Computed values

Q: What does DFT (r2SCAN) give for Sc5BSe4 (I4/m)?
A: The elastic tensor component C16 is 6.0 GPa.

Task: estimate the r2SCAN+U result for NaBiNiO4 (sodium bismuth nickel oxide) (Imma).
Answer: theoretical Eg 0.8 eV

Q: What does r2SCAN+rVV10 give for Rb2TcI2Br4 (C2/m)?
A: The formation energy is -1.2 eV atom⁻¹.

Task: estimate the DFT (r2SCAN) result for Ca5Pd4In intermetallic (P4/mmm).
Answer: mean Bader basin volume V_Bader of Ca 13.9 Å^3, mean Bader basin volume V_Bader of Pd 30.3 Å^3 and mean Bader basin volume V_Bader of In 37.1 Å^3

Task: estimate the DFT (r2SCAN) result for Zr4Ga2Al9Si (Pmmm).
Answer: PDOS(EF) of zirconium 4d orbitals per eV per atom of Zr 0.57, PDOS(EF) of gallium 4s orbitals per eV per atom of Ga 0.031, PDOS(EF) of gallium 4p orbitals per eV per atom of Ga 0.14, PDOS(EF) of aluminum 3p orbitals per eV per atom of Al 0.11 and PDOS(EF) of silicon 3p orbitals per eV per atom of Si 0.23

Q: What does DFT (r2SCAN) give for CaPd3B (calcium palladium boride) (Cmcm)?
A: The PDOS(EF) of calcium 3d orbitals per eV per atom of Ca is 0.16, the PDOS(EF) of palladium 4d orbitals per eV per atom of Pd is 0.31 and the PDOS(EF) of boron 2p orbitals per eV per atom of B is 0.66.

Q: What does DFT (r2SCAN) give for Ag8BiSe6 (silver bismuth selenide) (R-3)?
A: The unscreened free-carrier plasma energy ħω_p is 1.41 eV, the minimum principal-axis bare plasma energy ħω_p,min is 1.10 eV, the energy of the lowest-lying plasmon is 12.63 eV, the αs (opaque sample) is 67 %, the luminous transmittance of a 10 nm thick film is 37 % and the hyperbolic spectral bandwidth Δ(ħω) is 0.00 eV.

Q: What does DFT (r2SCAN) give for Na3Pb2NbS6 (C2/m)?
A: The theoretical smallest direct gap including spin–orbit coupling (SOC) is 0.78 eV.

Q: What does r2SCAN+rVV10 give for NaSn2SbCl8 (P2/m)?
A: The electron effective mass along a direction 2° from [101] is 0.28 m0, the electron effective mass along a direction 5° from [10−1] is 3.0 m0 and the effective electron mass in the b direction is 5.7 m0.

Task: estimate the DFT (r2SCAN) result for Ni2AuGa intermetallic (P4/mmm).
Answer: worst-axis resistivity scaling figure of merit ρ0 × λ 32.5 ×10⁻¹⁶ Ω m²

Task: estimate the r2SCAN+U result for Cu2Al6O5(BO3)4 (Cm).
Answer: mean atoms-in-molecules (AIM) charge on Cu 1.25 e, mean atoms-in-molecules (AIM) charge on Al 2.59 e, mean atoms-in-molecules (AIM) charge on B 2.43 e and mean atoms-in-molecules (AIM) charge on O -1.63 e

Task: estimate the DFT (r2SCAN) result for SrPtAl3 intermetallic (Pnma).
Answer: ε2 at 0.5 eV excluding the intraband (Drude) term 37, ε2 at 0.75 eV excluding the intraband (Drude) term 46, ε2 at 1 eV excluding the intraband (Drude) term 34, ε2 at 1.25 eV excluding the intraband (Drude) term 26, ε2 at 1.5 eV excluding the intraband (Drude) term 20 and ε2 at 2 eV excluding the intraband (Drude) term 16

Task: estimate the DFT (r2SCAN) result for YV2Ir2 intermetallic (I4/mmm).
Answer: nearest-neighbour bond length d(V–Ir) 2.44 Å and nearest-neighbour bond length d(Y–Ir) 3.24 Å

Q: What does DFT (r2SCAN) give for Co2Pt3Zn intermetallic (P4/mmm)?
A: The theoretical Eg is 0.0 eV.

Q: What does DFT (r2SCAN) give for Sr3(BO3)2 (Pnnm)?
A: The modulus of rigidity is 34.3 GPa, the Young's modulus E is 90.8 GPa, the Poisson's ratio σ is 0.32, the crystal density is 3.95 g/cm³, the modulus of hydrostatic compression is 84.6 GPa and the Ranganathan–Ostoja-Starzewski anisotropy index is 0.72.

Task: estimate the DFT (r2SCAN) result for NbPt2Zn intermetallic (P4/mmm).
Answer: mean Bader basin volume V_Bader of Nb 12.9 Å^3, mean Bader basin volume V_Bader of Pt 18.6 Å^3 and mean Bader basin volume V_Bader of Zn 10.5 Å^3

Q: What does r2SCAN+rVV10 give for Sr2AgZrSe5 (strontium silver zirconium selenide) (Cmc2_1)?
A: The Drude plasma frequency is 1.64 eV, the RMS Fermi velocity is 2.61 ×10⁵ m/s, the figure of merit ρ0λ is 50.3 ×10⁻¹⁶ Ω m², the lowest free-carrier plasma energy is 0.60 eV, the maximum plasma energy ħω_p is 2.11 eV and the ρ × λ (best axis) is 33.1 ×10⁻¹⁶ Ω m².

Task: estimate the r2SCAN+U result for SrCuMg(PO4)2 (P-1).
Answer: formation energy -2.7 eV atom⁻¹

Task: estimate the DFT (r2SCAN) result for La2Mg4CuAu (Amm2).
Answer: Drude plasma frequency 3.43 eV, RMS Fermi velocity 4.41 ×10⁵ m/s, figure of merit ρ0λ 19.3 ×10⁻¹⁶ Ω m², lowest free-carrier plasma energy 3.14 eV, maximum plasma energy ħω_p 3.92 eV and ρ × λ (best axis) 15.2 ×10⁻¹⁶ Ω m²

Q: What does r2SCAN+U give for Cd2Fe(PO4)2 (P-1)?
A: The nearest-neighbour bond length d(P–O) is 1.52 Å, the nearest-neighbour bond length d(Fe–O) is 2.00 Å and the nearest-neighbour bond length d(Cd–O) is 2.24 Å.

Q: What does hybrid DFT (HSE06) give for calcium ferrate(IV) (CaFeO3) (P2_1/c)?
A: The smallest principal electron effective mass is 0.44 m0, the electron effective mass along the heaviest direction is 0.59 m0, the electron density-of-states effective mass is 1.1 m0 and the Nc at room temperature is 2.8e+19 cm⁻³.

Task: estimate the DFT (r2SCAN) result for SrCrAtO6 (P312).
Answer: electron density-of-states effective mass 1.6 m0, Nc at room temperature 4.9e+19 cm⁻³, energy of the next same-spin conduction band above the lowest conduction band 0.24 eV, effective hole mass 4.2 m0, hole density-of-states effective mass 9.6 m0 and valence-band effective DOS at room temperature 7.5e+20 cm⁻³

Task: estimate the r2SCAN+rVV10 result for C8H9N3S (P2_1).
Answer: electron density-of-states effective mass 19 m0, Nc at room temperature 2.1e+21 cm⁻³, energy difference between the first and second conduction bands 0.00 eV, effective hole mass 7.4 m0, hole density-of-states effective mass 6.9 m0 and valence-band effective DOS at room temperature 4.6e+20 cm⁻³

Q: What does r2SCAN+U give for K2NaMnO4 (potassium sodium manganese oxide) (Fddd)?
A: The cell volume per atom is 16 Å³ per atom.